Computed values

HSE predicts that the Mn(Si) defect in Si-I (charge +1, spin 1, about Td symmetry, nucleus: Mn with 4 Si at 2.48 to 2.49 Å, part of the defect and with the most spin) (remark: transition-metal guests' couplings missed their lab check; may be spin-contaminated; the orbital term is left out, and may be large) has an isotropic ⁵⁵Mn hyperfine coupling a of -44.3 MHz and an axial ⁵⁵Mn hyperfine coupling b (A∥ = a + 2b) of 0.00 MHz.